Nb$_2$CAs MAX phase
functional: vdW-DF-cx
density of states within about 0.4 eV of the Fermi level: 0.358 states/eV per atom